Computed values

Formula & Case & Theory & Remark & Result \\
\hline
clean TiN(100) surface & RuO4 adsorbed on a full inhibitor layer of butanoic acid (bound by nPrCOOH → C4H7O2* + ½ H2; 5.6 per nm²), less one molecule per cell,, 1.78 nm² cell & transition-state theory on r²SCAN+rVV10 & not checked against measurements; with estimated vibrations & activation energy of non-dissociative desorption at 250 °C (Arrhenius) 5.33 eV; log10(A$_{des}$ / s⁻¹) for molecular desorption at 250 °C 17.8; log10 of the first-order rate constant for molecular desorption in s⁻¹ at 150 °C -45.7; log10 of the first-order rate constant for molecular desorption in s⁻¹ at 250 °C -33.6; log10 of the first-order rate constant for molecular desorption in s⁻¹ at 350 °C -25.3 \\
amorphous HfO$_{2}$ surface with an OH density of 6.7 nm⁻² & reaction [C7H7N]H* + Hf(NMe2)4 → [C7H7N]Hf(NMe2)3* + HNMe2 (Hf(NMe2)4 = tetrakis(dimethylamido)hafnium) at a full inhibitor layer of p-toluidine (bound by toluidine + OH* → C7H8N* + H2O; 4.2 per nm²), 1.19 nm² cell, gas at 10 Pa & transition-state theory on optB88-vdW//r²SCAN+rVV10 & not checked against measurements; from a constrained structure, not a true saddle; one patch of a glass that a learned potential made; the final products' energy is unknown; with estimated vibrations & common logarithm of the net per-site reaction rate in s⁻¹ at 150 °C, competition from other reactions ignored -54.3; common logarithm of the net per-site reaction rate in s⁻¹ at 250 °C, competition from other reactions ignored -45.4; common logarithm of the net per-site reaction rate in s⁻¹ at 350 °C, competition from other reactions ignored -39.3 \\
bare W(110) & reaction Mo(MeCp)(CO)2(NO) → O* + C8H7MoNO2* (Mo(MeCp)(CO)2(NO) = dicarbonyl(methylcyclopentadienyl)(nitrosyl)molybdenum) at a full inhibitor layer of butanethiol (bound by BuSH → C4H9S* + ½ H2; 6.1 per nm²), less one molecule per cell,, 1.48 nm² cell & optB88-vdW//r²SCAN+rVV10 & not checked against measurements; from a constrained structure, not a true saddle; the inhibitors move aside, over an unknown barrier; the reference layer relaxed to a lower form; the top may be a constrained point on the way into the layer & transition-state energy relative to the separated reactants 1.18 eV \\
amorphous SiO2 with 4.1 OH per nm² & reaction O-H* + Ru(EtCp)2 → O-Ru(EtCp)* + EtCpH (Ru(EtCp)2 = bis(ethylcyclopentadienyl)ruthenium) at a full inhibitor layer of (tert-butyl)(dimethylamino)dimethylsilane (bound by SiMe2(tBu)(NMe2) + H* → SiC6H15* + C2H7N; 2.1 per nm²), 1.45 nm² cell & optB88-vdW//r²SCAN+rVV10 & not checked against measurements; one patch of a glass that a learned potential made; the slab has a lower form & energy of the adsorbed products relative to the separated reactants 1.13 eV \\